Simulation summary

With r²SCAN, we obtain for the (110) surface of AgCu5 [Amm2] (5.5 Å film) a surface energy of 1.54 J/m².
Calculations on RbKCaH₄(1 0 0) [I4mm] (8.8 Å thick film) with HSE12s (remark: doubtful: it includes the strain energy of another functional's geometry) yield a surface energy of 0.27 J/m².
Calculations on Ta₂WCo₉(0001) [P-3m1] (18.6 Å thick film) with vdW-DF3-opt1 (remark: doubtful: it includes the strain energy of another functional's geometry) yield a surface energy of 3.10 J/m².
Calculations on TiIn₂(1 0 0) [Cmmm] (4.2 Å thick film) with HSE (remark: doubtful: it includes the strain energy of another functional's geometry) yield a surface energy of 1.12 J/m².
With HISS, we obtain for CaCO₃(0 0 1) [P-1] (6.2 Å thick film) (remark: doubtful: it includes the strain energy of another functional's geometry) a surface energy of 0.38 J/m². As measured, CaCO3 (R-3c) has a surface energy of 0.23 J/m² (single crystal, solid-vapour).
With BEEF-vdW, we obtain for BaHfSe₃(0 0 1) [Cmcm] (5.2 Å thick film) (remark: doubtful: it includes the strain energy of another functional's geometry) a surface energy of 0.33 J/m².
Calculations on Ba₄SiGe(10-10) [R-3m] (9.6 Å thick film) with GGA-PBEsol yield a surface energy of 0.40 J/m².
Calculations on the (100) surface of Ag8Sn3 [C2/m] (13.6 Å film) with LDA (remark: doubtful: it includes the strain energy of another functional's geometry) yield a surface energy of 1.01 J/m².